First-principles data

Compound & System & Method & Remark & Result \\
\hline
dangling bond on a Ga atom bonded to three N, with F added, near the interface of SiO2 on GaN(1-100) & 0.7 Å from interface 2 on the GaN side & HISS & one site in one model; the site was built around H, so may be tight; a lower structure may be missing; not checked against measurements & passivation reaction energy (negative if exothermic) exchanging atoms with F2 molecules (Fermi level at mid-gap of GaN) -3.36 eV; passivation reaction energy (negative if exothermic) from HF, releasing 1/2 H2 (Fermi level at mid-gap of GaN) -0.32 eV \\
N_O with added F near the a-SiO2/a-InGaZnO4 interface & depth in a-InGaZnO4 = 1.3 Å, relative to interface 1 & DFT-HSE06 & one site in one model; includes a wider rearrangement of the stack; a lower state of another sort isn't counted; an unsure charge correction; its depth differs with its charge; not checked against measurements & passivation reaction energy (negative if exothermic) exchanging atoms with F2 molecules (Fermi level at mid-gap of amorphous InGaZnO4) -3.33 eV; passivation reaction energy (negative if exothermic) from HF, releasing 1/2 H2 (Fermi level at mid-gap of amorphous InGaZnO4) -0.43 eV \\
near-interface O vacancy plus F at the 4H-SiC(0001)/Al2O3 interface & d = 0.8 Å into a-Al2O3 from interface 1, 4H-SiC(0001) Si face / a-Al2O3 & DFT-r2SCAN & one site in one model; includes a wider rearrangement of the stack; not checked against measurements & passivation reaction energy (negative if exothermic) exchanging atoms with F2 molecules (Fermi level at mid-gap of 4H-SiC) -5.45 eV; passivation reaction energy (negative if exothermic) from HF, releasing 1/2 H2 (Fermi level at mid-gap of 4H-SiC) -2.63 eV \\